r2SCAN+D3(BJ) run on C10H6Se2 (P-1, No. 2), +2% equibiaxial strain in (001), other strain components zero finished: energy relative to the unstrained structure = 0.704 meV/atom, half-trace of the in-plane stress tensor (compression negative) = 0.442 GPa